compound  symmetry  case  method  remark  result
CaMgAu2Ga  F222  -  HSE06  -  volume 21 Å³ per atom
GaIn3La4  R-3m, #166  -  HSEsol+SOC  -  volume 29 Å³ per atom
BaF6W  R-3m, #166  -  B3LYP  doubtful: a missing or small moment may come from starting with too little spin, or none  calculated band gap 1.8 eV
Al3As2Sb  P3m1, #156  (0001) in-plane biaxial strain of +1%  r2SCAN  -  lattice constant a 4.173 Å; lattice constant c 10.10 Å; density 3.844 g/cm³; mean distance to the nearest neighbour 2.498 Å; shortest distance from Sb to its first shell of neighbours 2.609 Å; longest distance from Sb to its first shell of neighbours 2.664 Å
HgMg2S2Se  R3m, #160  -  optB88-vdW  -  volume 25 Å³ per atom
Cd4MgSe5TeZn  Cm, #8  -  BLYP+D3(BJ)  -  energy of formation -0.6 eV per atom
GaHf3Ni2  P4/mmm, #123  -  r2SCAN  -  resistivity times mean free path, ρλ (along c) 16.45 10⁻¹⁶ Ω m²
AsCaMgSbSr  Cmc21, #36  -  r2SCAN  -  lattice constant a 4.500 Å; lattice constant b 17.17 Å; lattice constant c 7.684 Å; density 3.902 g/cm³; mean distance to the nearest neighbour 2.864 Å
Ag2GeMgTe4  I-4, #82  -  AM05  -  calculated band gap 0.2 eV
In2N4SnZn  I-4, #82  -  MACE-MPA-0+D3(BJ) (machine-learned potential)  -  elastic constant C44 81.65 GPa; Poisson's ratio (Hill average) 0.326; longitudinal speed of sound in a polycrystal 5.643 km/s; transverse speed of sound in a polycrystal 2.868 km/s; elastic Debye temperature 391.1 K
Mo4Ta  P-1, #2  -  r2SCAN  -  calculated band gap 0.0 eV
Zr5SiN8  R-3m  -  PBEsol  doubtful  mean electronic relative permittivity 10.39; long-wavelength refractive index (mean over directions) 3.224
GeSi5  Imm2, #44  uniaxial [010] strain of -1.5%  HSE06  -  calculated band gap 1.0 eV
CrF6Sr  R-3m, #166  -  r2SCAN  -  spin polarisation near the Fermi level 100 %; largest spin moment on one atom 1.788 μB
GeSiV2  P21, #4  -  rMGGAC  -  calculated band gap 0.0 eV
Ag2AlIn  R3m, #160  -  PET-MAD-S 1.6 (machine-learned potential)  -  energy of formation 0.0 eV per atom